{"formula": "HfZr2TiSO7", "sg": "C2", "xc": "r2SCAN", "remark": "doubtful: it includes the strain energy of another functional's geometry", "energy of mixing from HfZr2TiO8 and HfZr2TiS8 in the C222 structure [meV/atom]": 145.2}